Calculated properties

| formula | space group | case | method | remark | length of the most stretched Si–O bond at 40% biaxial strain [Å] |
|---|---|---|---|---|---|
| SiO2 | P3121 | α-quartz structure, in biaxial tension in (0001), equal strains in the plane, free along its normal | r2SCAN meta-GGA | past the peak, where the crystal may have given way; past the first instability in r2SCAN | 1.972 |